Calculated properties

HfSSe in No. 10, +1.5% (100) biaxial strain / rVV10 / theoretical VBM–CBM gap: 0.50 eV
Ti₃CuAl₂ in No. 10, +2% equibiaxial strain in (001), other strain components zero / MACE-MPA-0 (machine-learned potential) / E_strain: 10.92 meV atom⁻¹ / half-trace of the in-plane stress tensor (compression negative): 5.339 GPa
RbAu₃Se₂ in No. 164, uniaxial ε_[0001] = +1.5%, ε⊥ = 0 / HSE06@PBE / theoretical Eg (direct): 2.632 eV
Mg₂TeSe in No. 187 / DFT-PBEsol (remark: doubtful) / directional harmonic mean hole mass ⟨1/mh*⟩⁻¹: 0.325 mₑ
TiVC in No. 156 / RPBE (remark: doubtful: it includes the strain energy of another functional's geometry) / E_f: -0.51 eV atom⁻¹
InGa₅P₃As₃ in No. 6 / DFT-PBEsol / V/N: 22.2 Å³ per atom
Ca₆SnGeO₂ in No. 139 / PET-OMat-S (machine-learned potential) / V/N: 22.1 Å³ per atom
AgLiSe in No. 123 / DFT-r2SCAN / density of electronic states g(E) within roughly 0.2 eV on either side of the Fermi level: 0.123 states/eV per atom